When CaMgCd2Cl8 [P2/m, monoclinic] (1/1 SL) is calculated with PBE+D3(BJ), the Mg–neighbour distance averaged over the 6 closest atoms is 2.550 angstrom and the Ca–neighbour distance averaged over the 6 closest atoms is 2.705 angstrom.